Calculations on Ag4K3RbSe4 (space group #107) with PET-MAD-S 1.6 (machine-learned potential) yield a bulk modulus B of 29 GPa. With DFT (r2SCAN), we obtain for MgPt2Sb2Y (space group #115) a bulk modulus B of 105 GPa.